Simulation summary

Ta2Nb2C3 (R-3m), (10-17) slab / r2SCAN meta-GGA / E_vac − E_F 3.9 eV
CdInSbTe (Pmm2) / r²SCAN+rVV10 / calculated min. direct gap 0.32 eV